PBE predicts that the zinc gallium aluminum oxide Zn6GaAl3O12 in Cm, no. 8 (under uniaxial strain of +2% in the [001] direction) has a first-shell Al bond distance (max.) of 2.103 Å and a strain averaged over the two transverse directions of -0.725 %.